Calculated properties

Within DFT (r2SCAN), monoclinic Pt₂IrRuLa₈ in P2/m, no. 10 is found to have an a-axis length of 6.763 Å, a b lattice parameter of 8.650 Å and a c lattice constant of 6.929 Å.

Within vdW-DF-C09, Mo4Pd3Pt5 in C2 (remark: doubtful: it includes the strain energy of another functional's geometry) is found to have an excess enthalpy over a mechanical mixture of Immm MoPt₂ and Immm MoPd₂ of -17.70 meV atom⁻¹.

Platinum replacing silver (PtAg) in cubic Ag₂YLa in Fm3̄m, no. 225 (1 in 16) was studied in DFT (PBEsol), where its near-Fermi-level density of states (DOS, window half-width ≈ 0.4 eV) equals 0.913 states/eV per atom.

Within DFT (PBEsol), a nanosheet of CaSb₂F₁₂ is found to have an electron affinity of 5.54 eV.

Within HSEsol+SOC, Rb2TeCl2Br4 in I4/m is found to have a calculated direct band gap of 2.865 eV and a hole eff. mass (directional harmonic avg.) of 1.331 m_e.

tetragonal Rh₂Mg₂Sr in P4/mbm, no. 127 was studied in WC, where its calculated energy gap equals 0.00 eV.

Within hybrid DFT (HSE06), the (100) facet of tetragonal UNCl in P4/nmm, no. 129 (3.8 Å film) (remark: doubtful) is found to have a calculated energy gap of 2.43 eV.

Within DFT (PBEsol), a neutral missing nitrogen atom (VN) (4-fold site) in monoclinic Ni₃PdN in Cm, no. 8 (30-atom cell) (remark: doubtful: the average over energy may be far from the value at the Fermi level itself, and can even change the other way) is found to have a near-Fermi-level density of states (DOS, window half-width ≈ 0.4 eV) of 1.315 states/eV per atom.

The (100) surface of Ca4Rh2Zn3 in C2/m (14.5 Å film) was studied in DFT-LDA (remark: doubtful), where its near-Fermi-level density of states (DOS, window half-width ≈ 0.2 eV) equals 0.483 states/eV per atom.

tetragonal CoHfSi in P4/nmm, no. 129 was studied in HISS, where its near-Fermi-level density of states (DOS, window half-width ≈ 0.4 eV) equals 0.384 states/eV per atom.

The (100) facet of orthorhombic Ga₂IrLa₅ in Pbam, no. 55 (7.9 Å film) was studied in hybrid DFT (HSE06), where its near-Fermi-level density of states (DOS, window half-width ≈ 0.2 eV) equals 0.817 states/eV per atom.

Br substituting for S (site 2 of 3) in Ba2Sn3S8 in C2/m (1 in 16) was studied in PBEsol+D3, where its calculated widest band gap in the vicinity of the Fermi level equals 0.731 eV and its calculated electronic gap between occupied and empty levels equals 0.000 eV.

Within hybrid DFT (HSE06), the (100) facet of orthorhombic KGeNO in Pca2₁, no. 29 (11.5 Å film) is found to have a calculated direct band gap of 3.669 eV.

The (101̄0) facet of hexagonal MnScGe in P6̄2m, no. 189 (22.6 Å film) was studied in DFT (PBEsol), where its work function φ equals 3.50 eV.

Within r2SCAN+D3(BJ), lithium replacing niobium (LiNb) in 1T-NbS₂ (1 in 9) is found to have a ΔE_sub of 1.28 eV.

Within PET-MAD-S 1.6 (machine-learned potential), cadmium replacing sodium (CdNa) (site 1 of 2) in monoclinic YAcNa₂Se₄ in P2/m, no. 10 (1 in 8) is found to have a ΔE_sub of 2.01 eV.

Within DFT (PBEsol), the (112̄0) facet of rhombohedral WNb₂TaC₄ in R3m, no. 160 (4.7 Å film) is found to have a calculated energy gap of 0.00 eV.

A neutral missing cadmium atom (VCd) (site 4 of 6) in trigonal Cd₆STe₅ in P3m1, no. 156 (36-atom cell) was studied in DFT (PBEsol) (remark: doubtful), where its total spin magnetic moment of the cell equals 0.218 μ_B and its maximum local spin moment equals 0.035 μ_B.

Within DFT (PBEsol), neutral zirconium on the platinum site (ZrPt) (next to 4 Mg and 4 Zr) in trigonal Pt₃ZrMg₂ in P3̄m1, no. 164 (36-atom cell) is found to have a near-Fermi-level density of states (DOS, window half-width ≈ 0.4 eV) of 0.579 states/eV per atom.

Within PET-OMat-S (machine-learned potential), the (10-10) surface of CsSnBi in P63mc (7.9 Å film) is found to have a surface formation energy of 0.31 J m⁻².

Within r2SCAN+rVV10, a neutral missing palladium atom (VPd) in tetragonal PdRhFe₂ in P4/mmm, no. 123 (32-atom cell, from the pure elements) (remark: doubtful: it includes the strain energy of another functional's geometry) is found to have a defect formation enthalpy ΔHf of 2.42 eV.

A neutral Se vacancy (site 4 of 7) in Sn2Pt3S3Se7 in P3m1 (45-atom cell) was studied in r2SCAN+rVV10, where its near-Fermi-level density of states (DOS, window half-width ≈ 0.4 eV) equals 0.184 states/eV per atom.

The (100) facet of tetragonal ZrNaRb₂OF₅ in I4mm, no. 107 (12.3 Å film) was studied in SevenNet-l3i5+D3(BJ) (machine-learned potential), where its surface formation energy equals 0.47 J m⁻².

Within HISS, hexagonal Ga₃FeNb₂ in P6₃/mmc, no. 194 is found to have a magnetization M of 0.45 μ_B/atom.